DFT results

CsRbNbI6 (F-43m) by r2SCAN meta-GGA -> density of states within about 0.4 eV of the Fermi level 0.785 states/eV per atom
ZrPd5As (No. 123), tantalum on the zirconium site (Ta(Zr)), substitution level 1/4 by HSE06 hybrid DFT -> density of states within about 0.4 eV of the Fermi level 0.319 states/eV per atom
Rh7Al (Fm-3m), Pd substituting for Rh (next to 2 Al and 10 Rh), 1 in 28 by r2SCAN meta-GGA -> density of states within about 0.4 eV of the Fermi level 0.941 states/eV per atom
Hf2Pd2Cu2InGa (No. 115) by r²SCAN+D3(BJ)-ATM -> density of states within about 0.4 eV of the Fermi level 0.359 states/eV per atom